Formula & Space group & System & Method & Remark & Result \\
\hline
low-density amorphous InGaZnO$_{4}$ (5.24 g/cm³) & - & O atom (neighbours Ga at 1.85 Å (which has 4 O), Zn at 1.95 Å (4 O), In at 2.01 Å (5 O)), defect-free, quenched sample 6 & r2SCAN meta-GGA & not checked against measurements; a learned potential made the glass & initial-state O 1s binding energy relative to the average for oxygen in the defect-free film -0.61 eV \\
clean Mo(110) & - & Cl atom (in Cl3Ti; bonded to Ti, and to 2 Mo of the surface; Cl-Ti 2.46 Å, Cl-surface Mo 2.56 to 2.87 Å) of the adsorbed product of the step TiCl4 → TiCl3* + Cl*, coverage 0.89 per nm² & PBEsol ΔSCF on r2SCAN+rVV10 geometries & its lab check passed, but had no case like this; the product may have lower forms & Cl 2p3/2 core-level binding energy relative to E$_{F}$ (calibrated against one experimental peak) 199.29 eV \\
β-Si3N4 & P63/m & Ge on N's site, on the N site with 3 Si neighbours at a mean 1.74 Å, net spin 1 μB at charge 0 and 0 μB at charge -1, in a metastable form at charge 0 & HISS & one charge is never the lowest (negative U); it has rearranged away from the named sites; this method missed its lab check & E(0/1−) - E$_{VBM}$ 3.15 eV; E$_{CBM}$ - E(0/1−) 3.48 eV \\
single gas-phase pair of neutral Be and Zr atoms & - & lowest electronic state found, spin-unrestricted & scalar-relativistic CCSD(T) & unlike r2SCAN's & number of spin-up minus spin-down electrons with the atoms 0.2 Å apart 2; number of spin-up minus spin-down electrons with the atoms 0.4 Å apart 0.00; number of spin-up minus spin-down electrons with the atoms 1.8 Å apart 0.00 \\
the reaction PO* → O* + P* on Si-terminated NiSi2(111) & - & - & rev-vdW-DF2 & not checked against measurements & reaction energy at infinite separation of the adsorbed species 0.17 eV \\
the gas-phase dissociation GaHFCl → GaHF + Cl & - & - & PBE0-D3(BJ)//ωB97X-D3(BJ) & not checked against measurements & bond strength (BDE, 0 K) 4.28 eV \\
gas-phase dissociative electron attachment e⁻ + GaCl3(OMe2) → GaCl2(OMe2)⁻ (as loosely held pieces) + Cl & - & - & B2GP-PLYP-D3(BJ)//ωB97X-D3(BJ) & not checked against measurements & thermochemical threshold at 0 K 1.92 eV \\
zinc-blende BAs & - & Cr interstitial, neutral, 1e20 defects/cm³ & PBEsol (partly with r2SCAN force constants) + T-matrix and Boltzmann transport & the same calculation in r2SCAN missed its lab check; from a small supercell, whose images affect the defect strongly & phonon thermal conductivity at room temperature including only the defect's force-constant perturbation and not its mass 122 W/(m·K) \\
gaseous YCl3(OH2)⁻ & - & doublet, anion of: aquatrichloroyttrium & ωB97X-D3(BJ) & - & Hirshfeld spin population on the aqua ligand 0.03 \\
monoclinic HfO$_{2}$ & - & pair made of an O-site vacancy and La on the Hf site, charge +2, spin 1/2, on the O site with 3 Hf at a mean 2.08 Å, about C1 symmetry, nucleus: Hf with 7 O at 2.06 to 2.18 Å, 4.34 Å from the atom with the most spin & DD-PBE0 on HSE06 geometries & - & integrated spin magnetization in the atom's Voronoi volume 0.001 electrons \\
amorphous SiO$_{2}$ after drying, with 1.4 free OH/nm² and exposed, strained Si centers & - & reacted AlMe2(OiPr) (inserted into a surface Si-O bond), coverage 0.69 per nm² & r2SCAN on r2SCAN+rVV10 geometries & one small patch, and a learned potential made the glass; the surface is metastable, as it has a lower form; other products may be lower & change in vacuum level on adsorption (after minus before) -0.72 eV \\
H loss from NH$_{3}$* to give NH$_{2}$* and H* on Si-terminated C49-TiSi$_{2}$(021) (a axis shortest, b axis longest) & - & - & rev-vdW-DF2 & - & N-H separation at the saddle point for the dissociating bond 1.33 Å; magnitude of the TS imaginary frequency with the slab atoms held fixed 1185 cm^-1; q$_{Bader}$(ads) at the TS -0.40 e; ΔZPE‡ (forward) -0.17 eV \\
Cl–Si bond cleavage in adsorbed SiCl on Cu(111), leaving Cl* and Si* & - & - & harmonic transition-state theory on rev-vdW-DF2 & this method missed its lab check on barriers & log10 of the forward rate constant in s⁻¹ at 200 °C 6.5; log10 of the forward rate constant in s⁻¹ at 300 °C 7.6; log10 of the forward rate constant in s⁻¹ at 400 °C 8.3; 300 °C reverse rate constant per site at unit coverages, log10(k/s⁻¹) 10.0 \\
gas-phase ion-pair formation e⁻ + SiCpCl3 → SiCl3⁻ + Cp⁺ + e⁻ & - & - & ωB97M-V//ωB97X-D3(BJ) & not checked against measurements & thermochemical threshold at 0 K 8.54 eV \\
zinc-blende AlAs & F-43m & Ru on Al's site, charge +1, no free-carrier scattering & PBEsol (partly with r2SCAN force constants) + T-matrix and Boltzmann transport & the same calculation in r2SCAN missed its lab check on dopants that give free carriers; the defect's scattering is probably a little low & phonon thermal conductivity at room temperature and a defect density of 1 × 10¹⁷ cm⁻³ 70.4 W/(m·K); lattice component of the thermal conductivity at room temperature with 1 × 10¹⁸ defects per cm³ 69.5 W/(m·K); phonon contribution to the thermal conductivity at room temperature with 1 × 10¹⁹ defects per cm³ 62.2 W/(m·K); κ$_{ph}$ (T = 300 K, N$_{def}$ = 1 × 10²⁰ cm⁻³) 36.9 W/(m·K); κ$_{L}$ at room temperature with 1 × 10²¹ defects/cm³ 14.2 W/(m·K) \\
Ga dangling bond (backed by three N) with Ge in place of the Ga near the interface of SiO2 on the polar faces of GaN & - & 0.7 Å into the GaN from interface 1, the Ga face, (0001), of GaN against SiO2 & HSE06 hybrid DFT & one site in one model; a hybrid's energy for a metal is a doubtful reference; not checked against measurements & passivation reaction energy (negative if exothermic) exchanging atoms with Ge and α-Ga (Fermi level at mid-gap of GaN) 1.18 eV \\
aqueous conversion of [Co(C5H8NO2)(H2O)4]⁺ (octahedral, quartet, ligand bound by 1 amine N and 1 carboxyl O) to [Co(C5H8NO2)(H2O)3]⁺ (trigonal bipyramidal, quartet, ligand bound by 1 amine N and 1 carboxyl O) & - & balanced by liquid water; ligand, in any protonation state: L-prolinate & LC-ωPBE-D3(BJ)/SMD//B3LYP-D4 with no outer waters & not checked against measurements & ΔG⦵ at 25 °C 11.4 kJ/mol \\
amorphous 2:1:2 indium-gallium-zinc oxide & - & O atom (bonded to 2 In, 1 Ga and 1 Zn; 2.11 Å from the defect) at interstitial H (charge -1; as a hydroxyl; nearest metals Ga at 2.3 Å, In at 2.4 Å, Zn at 2.7 Å, In at 2.7 Å and Zn at 2.8 Å) & LAK on r2SCAN geometries & such values missed their lab check; a learned potential made the glass; it may ionize in a larger cell; metals trap two of the electrons, and in HSE06 such forms are almost never as stable as charge +1 & C_Q(¹⁷O) -3.10 MHz \\
dimer-reconstructed Si(100)-(2×1) surface with each dimer atom capped by one H & - & etch step (*Si)2(*SiH)Si(OH) + H2O(g) + H2O(g) → (*Si)(*SiH)Si(OH)2 + *SiH + H2O(g) (H2O breaking the Si-Si back bond, with a second H2O as the proton's relay), 1.18 nm² cell & transition-state theory on ωB97M-V//r2SCAN+rVV10 with a CCSD(T) cluster correction & r2SCAN+rVV10 missed its lab check on barriers & log10 k (k in s⁻¹) at 25 °C, starting from the adsorbed state -20.7; log10 k (k in s⁻¹) at 250 °C, starting from the adsorbed state -7.4; log10 k (k in s⁻¹) at 600 °C, starting from the adsorbed state -0.3 \\
a-Ga-Zn-O (cation ratio Ga:Zn = 2:1) & - & O atom (bonded to 1 Ga and 2 Zn at 1.83 to 1.93 Å), defect-free, quenched sample 2 & HSE06 on r2SCAN geometries & such values missed their lab check; a learned potential made the glass & C_Q(¹⁷O) 5.99 MHz \\
Sn-substituted InGaZnO$_{4}$ (R3m, 25% of the In sublattice, 3.1×10²¹ cm⁻³) & - & crystal with Ga and Zn in separate layers, periodic array of neutral dopants, at the undoped r2SCAN lattice & r2SCAN meta-GGA & not checked against measurements & average linear lattice strain if the cell were allowed to relax 0.341 %; relative c-axis expansion expected on cell optimization 0.543 %; relative change in lattice parameter perpendicular to c at zero stress 0.239 %; fractional lattice constant change divided by dopant number density 1.11 Å^3; calculated shift in band-gap energy when only the dopants' lattice strain is included -0.045 eV \\
the reaction AlHCl2* → AlCl2* + H* on Al/Co-terminated CoAl(110) & - & - & rev-vdW-DF2 & this method puts whole depositions too far uphill & reaction energy at infinite separation of the adsorbed species -0.14 eV \\
the gas-phase oxidative addition Ru(C2H5)Cp(CO) + H2 → RuH2(C2H5)Cp(CO) & - & - & PBE0-D3(BJ)//ωB97X-D3(BJ) & the same calculation in ωB97M-V missed its lab check on activation energies; part of the path wasn't followed, so the barrier may be higher; a lower saddle may exist; one step's saddle wasn't found in DFT & relative enthalpy ΔH of the singlet TS in step 1 of 2 at 298 K (separated reactants as zero) 58.1 kJ/mol \\
gas-phase DEA pathway of CF$_{3}$CF$_{2}$CHF$_{2}$ with C$_{2}$F$_{5}$⁻ as the ionic fragment and CHF$_{2}$ as the neutral fragment & - & parent molecule: 1,1,1,2,2,3,3-heptafluoropropane & r2SCAN-D4//ωB97X-D3(BJ) & not checked against measurements & thermochemical threshold at 0 K 1.91 eV \\